Computed values

[AM05] ZrMn3CoCu [R3m, no. 160] (remark: doubtful: it includes the strain energy of another functional's geometry): energy relative to the composition-weighted average of ZrCo4Cu and ZrMn4Cu in their F-43m forms = 3.448 meV per atom